Calculated properties

gas-phase ion-pair formation e⁻ + TeH(NHtBu) → Te(NHtBu)⁺ + H⁻ + e⁻ | B2GP-PLYP-D3(BJ)//ωB97X-D3(BJ) (remark: not checked against measurements; a ground state's spin is unsure) | thermochemical threshold energy at 0 K 9.35 eV
gas-phase dissociative ionization e⁻ + GaCl3(NCMe) → GaCl2(NCMe)⁺ + Cl + 2 e⁻, NCMe: acetonitrile | CCSD(T)//ωB97X-D3(BJ) (remark: not checked against measurements) | thermochemical threshold energy at 0 K 10.78 eV
gas-phase dissociative ionization e⁻ + ZrF(NMe2)2 → ZrF(NMe2) + NMe2⁺ (rearranged) + 2 e⁻ | ωB97M-V//ωB97X-D3(BJ) (remark: not checked against measurements; a ground state's spin is unsure) | thermochemical threshold energy at 0 K 9.83 eV
gas-phase dissociative electron attachment e⁻ + Se(NH2)(OtBu) → Se(NH2) + OtBu⁻ | PBE0-D3(BJ)//ωB97X-D3(BJ) (remark: not checked against measurements) | thermochemical threshold energy at 0 K 0.50 eV
gas-phase dissociative ionization e⁻ + Ga(OH)(Me-amd)2 → Ga(Me-amd)2⁺ + OH + 2 e⁻, Me-amd: N,N'-dimethylacetamidinato | ωB97M-V//ωB97X-D3(BJ) (remark: not checked against measurements) | thermochemical threshold energy at 0 K 8.73 eV
gas-phase dissociative electron attachment e⁻ + Ru(vtms)(CO)4 → Ru(vtms)(CO)3⁻ (rearranged) + CO, vtms: vinyltrimethylsilane | r²SCAN-D4//ωB97X-D3(BJ) (remark: not checked against measurements) | thermochemical threshold energy at 0 K -0.50 eV
the gas-phase ion-pair formation e⁻ + SeH(NEt2) → Se(NEt2)⁺ + H⁻ + e⁻ | PBE0-D3(BJ)//ωB97X-D3(BJ) (remark: not checked against measurements) | thermochemical threshold energy at 0 K 9.54 eV
gas-phase dissociative electron attachment e⁻ + Ir(CO)(PMe3) → Ir(PMe3)⁻ + CO | CCSD(T)//ωB97X-D3(BJ) (remark: not checked against measurements; includes a large, rough spin-orbit shift; a ground state's spin is unsure) | thermochemical threshold energy at 0 K 1.79 eV
gas-phase dissociative ionization e⁻ + Zr(vinyl)(NMe2)3 → Zr(vinyl)(NMe2)2⁺ + NMe2 + 2 e⁻ | PBE0-D3(BJ)//ωB97X-D3(BJ) (remark: not checked against measurements) | thermochemical threshold energy at 0 K 8.95 eV
the gas-phase dissociative ionization e⁻ + WCl4(OiPr)2 → WCl4(OiPr) + OiPr⁺ (rearranged) + 2 e⁻ | r²SCAN-D4//ωB97X-D3(BJ) (remark: not checked against measurements) | thermochemical threshold energy at 0 K 8.86 eV
gas-phase dissociative ionization e⁻ + La(SMe)3 → La(SMe)2 + SMe⁺ (rearranged) + 2 e⁻ | ωB97M-V//ωB97X-D3(BJ) (remark: not checked against measurements) | thermochemical threshold energy at 0 K 11.76 eV
the gas-phase dissociative electron attachment e⁻ + Hf(OMe)4(PMe3) → Hf(OMe)3(PMe3) + OCH3⁻ | PBE0-D3(BJ)//ωB97X-D3(BJ) (remark: not checked against measurements) | thermochemical threshold energy at 0 K 3.40 eV
I⁻ + WI5⁺ ion-pair channel of gas-phase WI6 under electron impact | CCSD(T)//ωB97X-D3(BJ) (remark: not checked against measurements; some of this molecule's thresholds have a large triples correction; a ground state's spin is unsure; the neutral has a lower form) | thermochemical threshold energy at 0 K 5.38 eV
gas-phase dissociative electron attachment e⁻ + Hf(NiPr2)(OMe)3 → Hf(OMe)3 + NiPr2⁻ | B2GP-PLYP-D3(BJ)//ωB97X-D3(BJ) (remark: not checked against measurements) | thermochemical threshold energy at 0 K 3.35 eV
H⁻ + WCl5⁺ ion-pair channel of gas-phase WHCl5 under electron impact | CCSD(T)//ωB97X-D3(BJ) (remark: not checked against measurements) | thermochemical threshold energy at 0 K 9.25 eV
gas-phase dissociative ionization e⁻ + MoO2(NH2)(iPr-amd) → MoO2(NH2)⁺ + iPr-amd + 2 e⁻, iPr-amd: N,N'-diisopropylacetamidinato | B2GP-PLYP-D3(BJ)//ωB97X-D3(BJ) (remark: not checked against measurements) | thermochemical threshold energy at 0 K 12.45 eV
gas-phase ion-pair formation e⁻ + Mg(OH)(dmap) → Mg(dmap)⁺ + OH⁻ + e⁻, dmap: 1-dimethylamino-2-propoxo | B2GP-PLYP-D3(BJ)//ωB97X-D3(BJ) (remark: not checked against measurements) | thermochemical threshold energy at 0 K 9.01 eV
gas-phase dissociative electron attachment e⁻ + ScEt2(OH) → ScEt(OH)⁻ + C2H5 | CCSD(T)//ωB97X-D3(BJ) (remark: not checked against measurements) | thermochemical threshold energy at 0 K 2.02 eV
gas-phase dissociative electron attachment e⁻ + Y(iPr)Cl2 → YCl2⁻ + iPr | r²SCAN-D4//ωB97X-D3(BJ) (remark: not checked against measurements) | thermochemical threshold energy at 0 K 1.25 eV
the gas-phase dissociative electron attachment e⁻ + SbCl3(py) → SbCl2(py)⁻ (as loosely held pieces) + Cl, py: pyridine | CCSD(T)//ωB97X-D3(BJ) (remark: not checked against measurements) | thermochemical threshold energy at 0 K 1.55 eV
the gas-phase dissociative electron attachment e⁻ + SbCl2(NHtBu) → SbCl2 + NHtBu⁻ | PBE0-D3(BJ)//ωB97X-D3(BJ) (remark: not checked against measurements) | thermochemical threshold energy at 0 K 2.01 eV
gas-phase ion-pair formation e⁻ + MnCp2 → MnCp⁺ + Cp⁻ + e⁻ | CCSD(T)//ωB97X-D3(BJ) (remark: not checked against measurements; some of this molecule's thresholds have a large triples correction; a ground state's spin is unsure) | thermochemical threshold energy at 0 K 8.03 eV
the gas-phase dissociative ionization e⁻ + 1,2,4,5-C6H2F4 → C6H2F3⁺ (SMILES Fc1[c]cc(F)c(F)c1) + F + 2 e⁻, parent molecule: 1,2,4,5-tetrafluorobenzene | CCSD(T)//ωB97X-D3(BJ) | thermochemical threshold energy at 0 K 14.66 eV
gas-phase ion-pair formation e⁻ + Rh(NMe2) → Rh⁻ + NMe2⁺ (rearranged) + e⁻ | CCSD(T)//ωB97X-D3(BJ) (remark: not checked against measurements; an atom's spin-orbit lowering may be too small) | thermochemical threshold energy at 0 K 6.86 eV
reaction TaCl5(NH3)(g) + e⁻ → TaCl5⁺(g) + NH3(g) + 2e⁻ | CCSD(T)//ωB97X-D3(BJ) (remark: not checked against measurements) | thermochemical threshold energy at 0 K 11.54 eV
gas-phase dissociative ionization e⁻ + ScEt2(OH) → ScEt(OH) + C2H5⁺ + 2 e⁻ | ωB97M-V//ωB97X-D3(BJ) (remark: not checked against measurements) | thermochemical threshold energy at 0 K 10.83 eV
the gas-phase dissociative ionization e⁻ + CoCp(SMe2) → CoCp⁺ + Me2S + 2 e⁻ | r²SCAN-D4//ωB97X-D3(BJ) (remark: not checked against measurements) | thermochemical threshold energy at 0 K 8.44 eV
gas-phase dissociative electron attachment e⁻ + AlCl2(dmp) → AlCl(dmp)⁻ + Cl, dmp: 3-dimethylaminopropyl | CCSD(T)//ωB97X-D3(BJ) (remark: not checked against measurements) | thermochemical threshold energy at 0 K 4.65 eV
gas-phase dissociative electron attachment e⁻ + MgCp(vinyl) → Mg(vinyl) + Cp⁻ | B2GP-PLYP-D3(BJ)//ωB97X-D3(BJ) (remark: not checked against measurements) | thermochemical threshold energy at 0 K 1.80 eV
gas-phase dissociative electron attachment e⁻ + S(NEt2)2 → S(NEt2)⁻ + NEt2 | PBE0-D3(BJ)//ωB97X-D3(BJ) (remark: not checked against measurements) | thermochemical threshold energy at 0 K 0.75 eV
appearance of H⁺ from gaseous SbH2(NiPr2) under electron impact (co-products: SbH(NiPr2) + 2 e⁻) | CCSD(T)//ωB97X-D3(BJ) (remark: not checked against measurements) | thermochemical threshold energy at 0 K 16.20 eV
gas-phase ion-pair formation e⁻ + BCpMe2 → BCpMe⁺ + CH3⁻ + e⁻ | CCSD(T)//ωB97X-D3(BJ) (remark: not checked against measurements) | thermochemical threshold energy at 0 K 8.58 eV